{"formula": "Sr2RuSnO6", "sg": "C2/m", "xc": "DFT-PBEsol", "unit-cell edge length a [Å]": 9.723, "b [Å]": 5.604, "lattice parameter c [Å]": 5.708, "density ρ [g/cm^3]": 6.430, "average nearest-neighbor distance ⟨dNN⟩ [Å]": 2.093, "conventional unit cell angle β [deg]": 125.4}
{"formula": "orthorhombic N2O3Ti3", "sg": "Cmcm, No. 63", "case": "pressurized to 6 GPa", "xc": "DFT-PBE", "unit-cell edge length a [Å]": 3.811, "b [Å]": 9.684, "lattice parameter c [Å]": 9.787, "density ρ [g/cm^3]": 4.039, "average nearest-neighbor distance ⟨dNN⟩ [Å]": 1.953, "average distance from the Ti site to its 6 nearest neighbors [Å]": 1.999}
{"formula": "tetragonal InN4Sc2Y", "sg": "I4/mmm, No. 139", "xc": "DFT-PBE", "unit-cell edge length a [Å]": 4.691, "lattice parameter c [Å]": 9.308, "density ρ [g/cm^3]": 5.670, "average nearest-neighbor distance ⟨dNN⟩ [Å]": 2.327, "minimum first-shell distance around In [Å]": 2.329, "distance from indium to the furthest atom in its first coordination sphere [Å]": 2.345}
{"formula": "orthorhombic Au2Cd3Ni3", "sg": "Pmmm, No. 47", "xc": "DFT-PBE", "unit-cell edge length a [Å]": 3.902, "b [Å]": 4.043, "lattice parameter c [Å]": 8.130, "density ρ [g/cm^3]": 11.75, "average nearest-neighbor distance ⟨dNN⟩ [Å]": 2.751, "minimum first-shell distance around Ni [Å]": 2.722}